DFT results

crystal	symmetry	system	functional	remark	result
AuCrF6	R-3	at 600 K	r²SCAN+U	-	cubic anharmonic force as a percentage of the harmonic force at classical thermal displacements 30; 4ph percentage of the scattering rate of heat-carrying modes 18; percentage contribution of tunneling to thermal conductivity 11
Ag2In2GeSe6	Cc	-	r²SCAN+SOC	The undoped crystal's own electrons and holes change the coefficient by 10 μV/K or more up to 10¹⁹ per cm³ at 900 K, and the second set's often at heavier doping and lower temperature too. Those values, of which some even have their sign reversed, hang on the gap, and on giving electrons and holes the same relaxation time. r2SCAN usually makes a gap too narrow. HSE06 gives these bands a gap of 1.34 eV	n_i at 600 K 1.4e+16 cm^-3; n_i at 900 K 4.2e+17 cm^-3
Sr3ZnON2	P4/mmm	-	r²SCAN	-	average vibrational frequency of the strontium atoms 136 cm-1; average vibrational frequency of the zinc atoms 185 cm-1; average vibrational frequency of the oxygen atoms 281 cm-1; average vibrational frequency of the nitrogen atoms 400 cm-1
AgCuAl2Se4	I-42m	T/K = 300	r²SCAN	-	median MFP of heat-carrying phonons 25 nm; thermal-conductivity-weighted median phonon group velocity 2.1 km/s; thermal-conductivity-weighted median phonon lifetime 11 ps
Ba6Lu2W3O18	R-3m	-	r²SCAN	-	max. phonon frequency 853 cm-1; highest long-wavelength LO phonon frequency ω_LO 853 cm-1; mean phonon frequency 301 cm-1; Θ_D from the first moment of the phonon DOS 577 K; widest gap in the phonon density of states 82 cm-1; zero-point vibrational energy 55.9 meV/atom
beta-NaTiP2O7	-	-	r²SCAN+U	without LO-TO splitting	ω_max(Γ) 1251 cm-1
ilmenite CdTiO3	R-3	-	r²SCAN	-	specific heat c_v at 298 K 0.466 J/g·K
La2MnAgAs2O2	P-4m2	T/K = 300	r²SCAN	metallic, and in good metals electrons carry most of the heat; the lattice part leaves out scattering by electrons, so may be too high	phonon thermal conductivity 3.2 W/mK; lattice thermal conductivity κ_l in the absence of isotopic disorder 3.2 W/mK; lattice thermal conductivity at a grain size of 100 nm 2.4 W/mK; lattice thermal diffusivity 1.6 mm²/s; C_V per unit volume 1.94 MJ/(m³ K); anharmonic phonon linewidth as a percentage of phonon frequency (weighted by heat capacity) 3.1